Computed values

Formula	Symmetry	Case	Method	Result
monoclinic hafnium tantalum telluride HfTaTe4	P2/m	2D sheet, 2 layers	rev-vdW-DF2	mean nearest-neighbour (NN) spacing 2.825 Å; geometric thickness (center to center of the outermost atoms) 10.38 Å; mean layer spacing 6.741 Å
tetragonal titanium diantimonide(101) surface	I4/mcm	10.8 Å film	r2SCAN meta-GGA	vacuum work function 4.3 eV